crystal & space group & case & functional & electron affinity [eV] \\
\hline
antimony(III) telluride (Sb$_{2}$Te$_{3}$) & - & 2D sheet & PBE & 4.4 \\
Cs$_{2}$BrCl & R-3m, rhombohedral & (11-20) facet, d$_{slab}$ = 5.0 Å & HSE06@PBE & 1.1 \\